Simulation summary

moncheite (PtTe2), (10-10) slab, 14.0 Å film
functional: AM05
surface energy: 0.68 J/m2

Sn2Si3C4Ge (Cm), B substituting for C (site 4 of 4), 1 in 12
functional: LDA
remark: doubtful: it includes the strain energy of another functional's geometry
substitution energy: -0.56 eV

InGaAlAs3 (P3m1), (11-20) slab, 6.2 Å film
functional: PBE
calculated band gap: 0.47 eV

Ta2O5 (Pmmn)
functional: PBE
lattice constant a: 3.870 Å
lattice constant b: 13.13 Å
lattice constant c: 3.905 Å

Ni3S4 (I41/amd), Co substituting for Ni (6-fold site), 1 in 12
functional: r2SCAN
remark: doubtful: it includes the strain energy of another functional's geometry
substitution energy: -0.41 eV

BaSrNb2O6 (Cmmm)
functional: PBE
density of states within about 0.4 eV of the Fermi level: 0.241 states/eV per atom

Ge7C (P-43m), neutral Cu interstitial, 32-atom cell, Ge-rich
functional: r2SCAN
remark: doubtful: it includes the strain energy of another functional's geometry
defect formation energy: 1.42 eV

C1b MnPtSb, (110) slab, 4.4 Å film
functional: PBE
work function: 4.40 eV

ordered Si0.125Ge0.875 (P3m1), Al_Ge defect (site 5 of 7), 1 in 28
functional: PBEsol
substitution energy: 0.31 eV

HfSnO4 (C2/m)
functional: r2SCAN
calculated band gap: 4.07 eV

YIn2Ga3N6 (P31m)
functional: rev-vdW-DF2
remark: doubtful
hole mass (harmonic mean over directions): 2.774 m_e

ordered WS0.5Se1.5 (P3m1), Te_Se defect (site 2 of 3), 1 in 12
functional: PBE+D3(BJ)
lattice constant a: 3.260 Å
lattice constant c: 12.72 Å
mean distance from the doped site to its 3 nearest neighbours: 2.709 Å
change in volume per atom: 1.538 %